Within DFT-r2SCAN, the zirconium iron silicide ZrFe<sub>4</sub>Si<sub>2</sub> [P4<sub>2</sub>/mnm, tetragonal] is found to have a density of states within about 0.4 eV of the Fermi level of 0.647 states/eV per atom, a spin polarisation near the Fermi level of -21.15 % and a largest spin moment on one atom of 2.482 μB. Within vdW-DF-cx, a neutral Hf monovacancy (VHf) in intermetallic HfTiIr<sub>4</sub>Zn<sub>2</sub> [P4/mmm, tetragonal] (32-site supercell) is found to have a density of states within about 0.4 eV of the Fermi level of 0.333 states/eV per atom. Within DFT-r2SCAN, Li substituting for Cr in L12 CrPt3 [Pm-3m] (1 in 8) is found to have a density of states within about 0.4 eV of the Fermi level of 1.084 states/eV per atom, a spin polarisation near the Fermi level of 44.11 %, a net spin moment of the cell of 20.6 μB and a largest spin moment on one atom of 3.162 μB. Hf on the Ti site (Hf<sub>Ti</sub>) (site 5 of 5) in titanium vanadium silicide Ti<sub>7</sub>VSi<sub>8</sub> [Pmmm, orthorhombic] (dopant: Hf, 14.3%) was studied in r2SCAN+SOC, where its density of states within about 0.4 eV of the Fermi level equals 0.559 states/eV per atom. A neutral Ta monovacancy (VTa) in intermetallic TaCu<sub>3</sub>Zn<sub>2</sub> [P4/mmm, tetragonal] (24-site supercell) was studied in vdW-DF-C09, where its density of states within about 0.4 eV of the Fermi level equals 0.457 states/eV per atom. Within DFT-PBEsol, Cd on the Al site (CdAl) (12-fold site) in intermetallic YRhAl<sub>5</sub> [P4/mmm, tetragonal] (dopant: Cd, 5%) is found to have a density of states within about 0.4 eV of the Fermi level of 0.271 states/eV per atom. Within BEEF-vdW, intermetallic Co<sub>2</sub>Ag<sub>5</sub>Al [P4mm, tetragonal] is found to have a density of states within about 0.4 eV of the Fermi level of 0.710 states/eV per atom, a spin polarisation near the Fermi level of -36.03 % and a largest spin moment on one atom of 1.803 μB. Within rVV10, a neutral Mo monovacancy (v<sub>Mo</sub>) (site 1 of 2) in molybdenum vanadium tin sulfide Mo<sub>2</sub>VSnS<sub>8</sub> [P3m1, trigonal] (36-site supercell) is found to have a density of states within about 0.4 eV of the Fermi level of 0.260 states/eV per atom, a spin polarisation near the Fermi level of -20.40 %, a net spin moment of the cell of 2.546 μB and a largest spin moment on one atom of 0.826 μB. Ca on the Ba site (CaBa) (10-fold site) in barium chromium oxide Ba<sub>3</sub>Cr<sub>2</sub>O<sub>8</sub> [R-3m, rhombohedral] (1 of 6 replaced) was studied in DFT-PBEsol, where its density of states within about 0.4 eV of the Fermi level equals 0.396 states/eV per atom, its spin polarisation near the Fermi level equals 97.70 %, its net spin moment of the cell equals 4 μB and its largest spin moment on one atom equals 0.803 μB. Within SCAN, Cl on the B site (ClB) in CrB-type TaB (dopant: Cl, 7.14%) is found to have a density of states within about 0.4 eV of the Fermi level of 0.278 states/eV per atom. Cd on the Ca site (CdCa) in intermetallic Ba<sub>2</sub>SrCa [F-43m, cubic] (1 of 8 replaced) was studied in DFT-HSE06, where its density of states within about 0.4 eV of the Fermi level equals 1.198 states/eV per atom. Ga on the B site (GaB) (3-fold site) in titanium boride Ti<sub>3</sub>B<sub>4</sub> [C2/m, monoclinic] (1 of 20 replaced) was studied in r2SCAN+rVV10, where its density of states within about 0.4 eV of the Fermi level equals 0.358 states/eV per atom. Neutral antisite Sn on the Si sublattice (SnSi) in Ge1 Si1 Sn1 [P-3m1, trigonal] (24-site supercell) was studied in HSEsol, where its density of states within about 0.4 eV of the Fermi level equals 0.155 states/eV per atom. Within r2SCAN+D4, neutral N in an interstitial position (N<sub>i</sub>) in intermetallic MgCu<sub>5</sub> [R32, rhombohedral] (24-site supercell) is found to have a density of states within about 0.4 eV of the Fermi level of 0.295 states/eV per atom. Within DFT-r2SCAN, As3 Nb1 P3 Ta5 [P3m1, trigonal] is found to have a density of states within about 0.4 eV of the Fermi level of 0.189 states/eV per atom. Al substituting for Cu in PtCu3 [Pm-3m] (1 in 24) was studied in DFT-PBEsol, where its density of states within about 0.4 eV of the Fermi level equals 0.370 states/eV per atom. Within DFT (LDA), Sn on the Ga site (SnGa) (4-fold site) in intermetallic Ca<sub>2</sub>ZnGa<sub>3</sub>Al<sub>4</sub> [P-4m2, tetragonal] (1 of 12 replaced) is found to have a density of states within about 0.4 eV of the Fermi level of 0.258 states/eV per atom. Within DFT-r2SCAN, P on the Sb site (PSb) (5-fold site) in lanthanum copper antimonide LaCu<sub>2</sub>Sb<sub>2</sub> [Cmme, orthorhombic] (1 of 12 replaced) is found to have a density of states within about 0.4 eV of the Fermi level of 0.273 states/eV per atom. Within MVS, neutral antisite Ni on the Zr sublattice (NiZr) in As1 Ni1 P1 Zr2 [P6<sub>3</sub>/mmc, hexagonal] (30-site supercell) is found to have a density of states within about 0.4 eV of the Fermi level of 0.380 states/eV per atom. Within DFT-PBEsol, Cd on the Sn site (CdSn) in Cu3Au-type Pt<sub>3</sub>Sn (1 of 8 replaced) is found to have a density of states within about 0.4 eV of the Fermi level of 0.413 states/eV per atom. Neutral interstitial Ca (Ca<sub>i</sub>) in calcium indium nitride Ca<sub>9</sub>In<sub>4</sub>N [P-1, triclinic] (28-site supercell) was studied in DFT-PBEsol, where its density of states within about 0.4 eV of the Fermi level equals 0.732 states/eV per atom. Within DFT-r2SCAN, Ba2IrPt3Ge4 [P-4m2] is found to have a density of states within about 0.4 eV of the Fermi level of 0.523 states/eV per atom. the strontium calcium nickel silicide SrCaNiSi<sub>3</sub> [P-62m, hexagonal] was studied in DFT-PBEsol, where its density of states within about 0.4 eV of the Fermi level equals 0.366 states/eV per atom and its energy of mixing from Ca2NiSi3 and Sr2NiSi3 in the P-62m structure equals -17.54 meV/atom. Within DFT-r2SCAN, the vanadium ruthenium silicide VRu<sub>3</sub>Si<sub>2</sub> [P4/mmm, tetragonal] is found to have a density of states within about 0.4 eV of the Fermi level of 0.382 states/eV per atom, a spin polarisation near the Fermi level of 40.05 % and a largest spin moment on one atom of 1.149 μB.